rhombohedral Sc₃Rh₄Zn [#166] was studied in HSE06, where its computed band gap equals 0.00 eV.

Within HISS, the tetragonal Hf₂Si(1 0 0) surface [#140] (film 13.0 angstroms in thickness) is found to have a computed band gap of 0.00 eV.

Within TPSS, tetragonal PbF₃ [#139] is found to have a computed band gap of 2.32 eV.

Within SOGGA, a (110) film of BaVS3 (about 11 Å thick, with Se for the outermost S) is found to have a computed band gap of 0.00 eV.

Within HSE06, the orthorhombic Ti₂Pt₃(0 1 0) surface [#63] (film 4.7 angstroms in thickness) is found to have a computed band gap of 0.00 eV.

orthorhombic TiCo₂NiSi₂ [#31] was studied in HSE06, where its computed band gap equals 0.00 eV.

the rhombohedral In₄AlN₃P₂(112̄0) surface [#160] (film 7.3 angstroms in thickness) was studied in PBEsol, where its computed band gap equals 0.67 eV.

Within HSE06, the orthorhombic Mg₃ZnO₄(1 0 0) surface [#44] (film 3.5 angstroms in thickness) is found to have a computed band gap of 3.77 eV.

Within LDA, NiCu3Al [Cm] is found to have a computed band gap of 0.00 eV.

Within PBEsol, a (110) thin film of Hf₂Pt₂GaBi (thickness ~9 Å, P replacing the outermost Bi atoms) is found to have a computed band gap of 0.00 eV.

Within HSE06+D3(BJ), monoclinic BaBi₂O₄ [#12] is found to have a computed band gap of 3.55 eV.

A (001) thin film of Pb₈Te (approximately 10 Å thick) was studied in HSE06, where its computed band gap equals 0.00 eV.